First-principles data

HSE06 hybrid DFT gives As on Si's site next to Sc on Si's site in 4H-SiC in P63mc (4H polytype, charge +1, spin 1/2, on the hexagonal site of Si and the quasi-cubic site of Si, about Cs symmetry, nucleus: Si with 4 C at 1.86 to 1.90 Å, 1.88 Å from the atom with the most spin) (remark: the isotropic part lacks core polarization) an isotropic ²⁹Si hyperfine parameter A_iso of 27.8 MHz and a b(²⁹Si) (A∥ = a + 2b) of 0.49 MHz. r²SCAN+rVV10 predicts that a 6-layer stack of BN in Ab Bc Ab Bc Ca Ab stacking (sites lettered from the bottom, anions in capitals) has a vdW gap d_vdW between layers 1 and 2 from the bottom (atomic plane to atomic plane) of 3.276 Å, a vdW gap d_vdW between layers 2 and 3 from the bottom (atomic plane to atomic plane) of 3.260 Å, a vdW gap d_vdW between layers 3 and 4 from the bottom (atomic plane to atomic plane) of 3.259 Å, a vdW gap d_vdW between layers 4 and 5 from the bottom (atomic plane to atomic plane) of 3.263 Å and a vdW gap d_vdW between layers 5 and 6 from the bottom (atomic plane to atomic plane) of 3.277 Å. LAK on r²SCAN geometries gives a Ga atom (bonded to 5 O; 2.59 Å from the defect) at interstitial H (charge -1; as a hydroxyl; nearest metals Ga at 2.4 Å, Ga at 2.6 Å, Ga at 2.6 Å, In at 2.7 Å and In at 3.4 Å) in amorphous In-Ga-O with In:Ga = 1:1 (remark: such values missed their lab check; a learned potential made the glass; metals trap two of the electrons, and in HSE06 such forms are almost never as stable as charge +1) a ⁷¹Ga quadrupolar coupling constant C_Q of 14.4 MHz. LAK ΔSCF on r²SCAN geometries predicts that an In atom (with a share of the trapped electrons; neighbours O at 2.11, 2.21, 2.27 and 2.59 Å; H at 2.08 Å; nearest metal In at 2.84 Å; 1.55 Å from the defect) at an O vacancy holding one H (charge -1; as H on metal; the missing O was bonded to 2 In and 1 Zn; nearest metals In at 1.5 Å, In at 1.8 Å, Zn at 2.1 Å, Ga at 3.3 Å and Zn at 3.5 Å) in amorphous InGaZnO4 with a low mass density of 5.24 g cm⁻³ (remark: not checked against measurements; a learned potential made the glass; it may ionize in a larger cell; metals trap two of the electrons, and in HSE06 such forms are almost never as stable as charge +1; without the cell's charged background, about 0.2 eV higher per unit of positive charge) has an EB(In 3d) − ⟨EB(In 3d, defect-free film)⟩ of -0.26 eV.